Formula	Symmetry	Case	Functional	Remark	Result	experimental value
tetragonal Li2TlAlSe4	I-4	-1% equibiaxial strain in (001)	vdW-DF-C09	-	elastic strain energy 0.497 meV per atom; mean in-plane stress σ∥ (positive = tensile) -0.319 GPa	-
NiAs-type BaO	P63/mmc	-1% biaxial strain in the (10-10) plane	PET-OMAD-S+D3(BJ) (machine-learned potential)	-	elastic strain energy 1.613 meV per atom; mean in-plane stress σ∥ (positive = tensile) -1.310 GPa	-
trigonal In2Al2AsP3	P3m1	-	HSE06	-	formation enthalpy -0.5 eV atom⁻¹	-
Al7P5As2	R3m	-	PET-OMat-S (machine-learned potential)	-	isotropic shear modulus μ (Hill approximation) 44.86 GPa; Young's modulus E in the Hill approximation 112.8 GPa; elastic modulus C11 145.5 GPa; elastic modulus C12 47.92 GPa; elastic modulus C13 38.72 GPa; elastic modulus C33 156.0 GPa	-
trigonal RbMoSeO6	P312	[11-20] axis strained by +3%, remaining dimensions unchanged	HSE06	-	calculated electronic band gap 0.0 eV	-
monoclinic CaZnP	C2/m	-	HSE12s	without LO-TO splitting	highest phonon wavenumber at q = 0 (without LO–TO splitting) 287 1/cm	-
BaYAgS2Se	Cmcm	-	r2SCAN	-	volume per atom 26 Å3/atom	-
cubic NiCu	Pm-3m	-	r2SCAN	without LO-TO splitting	highest phonon wavenumber at q = 0 (without LO–TO splitting) 273 1/cm	-
rhombohedral InGa4AsBi4	R3m	-	HSE06	-	calculated electronic band gap 0.0 eV	-
trigonal In6NP2As3	P3m1	+2% equibiaxial strain in (0001)	LC-ωPBE	-	calculated Eg (direct) 3.953 eV; elastic strain energy 9.954 meV per atom; mean in-plane stress σ∥ (positive = tensile) 3.257 GPa	-
Ni3In	P63/mmc	+3% biaxial strain in the (11-20) plane	N12	-	volume per atom 13 Å3/atom	-
AuZn5	P-62m	at 2.5 GPa	PBEsol	-	electronic DOS in a window of about ±0.2 eV centered on the Fermi energy 0.167 states/eV per atom	-
hexagonal BaSiTeO6	P-6c2	-	evGW0@r2SCAN	-	calculated electronic band gap 6.5 eV	-
tetragonal PbGeAs2	I-42d	-	r2SCAN	doubtful: the cell is unstable against strain in DFT	elastic modulus C11 104.2 GPa; elastic modulus C12 54.02 GPa; elastic modulus C13 35.38 GPa; elastic modulus C33 33.04 GPa; elastic modulus C44 16.96 GPa	-
orthorhombic SbAlNP	P2221	-	PBEsol	-	lowest optical phonon frequency at Γ (imaginary shown as negative) -159.4 1/cm	-
trigonal Mg3Pd4Zn2	P-3m1	-	PBEsol	without LO-TO splitting	highest phonon wavenumber at q = 0 (without LO–TO splitting) 320 1/cm	-
Mg2Mn5Se2Te5	R3m	-	SevenNet-0 (machine-learned potential)	not the ground state	lowest optical phonon frequency at Γ (imaginary shown as negative) 14.90 1/cm	-
tetragonal LaRhP	I41md	[110] axis strained by -2.4%, remaining dimensions unchanged	optB88-vdW	-	calculated electronic band gap 0.0 eV	unstrained LaRhP (I41md): band gap = 0 eV (a metal, no gap)
K2GeH6	P-3m1	-	PET-OMat-S+D3(BJ) (machine-learned potential)	-	bulk modulus 22 GPa	-
orthorhombic Hg4CdSe2Te3	Imm2	-	SOGGA	-	formation enthalpy -0.2 eV atom⁻¹	-
Pd	-	under uniaxial strain of +0.8% in the [111] direction	MACE-MPA-0 (machine-learned potential)	-	elastic strain energy 0.576 meV per atom; applied uniaxial stress (σ > 0 for tension) 1.488 GPa	-
KAu2PSe4	I222	-	HSE06	without LO-TO splitting	highest phonon wavenumber at q = 0 (without LO–TO splitting) 439 1/cm	-
tetragonal Nb2RuNi	P4/mmm	-	r2SCAN+rVV10	-	volume per atom 15 Å3/atom	-
TiNbAl	Imm2	-	r2SCAN	-	formation enthalpy -0.3 eV atom⁻¹	-